Computed values

| Compound | Symmetry | Functional | Result |
|---|---|---|---|
| K<sub>3</sub>IO<sub>5</sub> | No. 129 | r2SCAN | conduction-band effective mass parallel to the ab plane 0.67 mₑ; electron effective mass along c 1.0 mₑ |
| FeZn2 | Cmcm | r²SCAN with spin–orbit coupling | spin-only magnetisation 0.76 T |